{"compound": "tetragonal Hf2CuSn", "space_group": "P4/mmm", "method": "HSE12s", "remark": "without LO-TO splitting", "highest Γ-point phonon frequency [cm^-1]": 191}